Computed values

Crystal, Symmetry, System, Functional, Result
MnFe2Ga3, No. 65, "Zn substituting for Fe, 1 in every 12 substituted", SevenNet-0 (machine-learned potential), substitutional energy 0.3 eV
LaAg2Zn10, No. 2, "neutral missing Zn atom (next to 2 Ag, 1 La and 11 Zn), pure-element reservoirs, 26-atom supercell", PET-OMat-S (machine-learned potential), formation energy 0.8 eV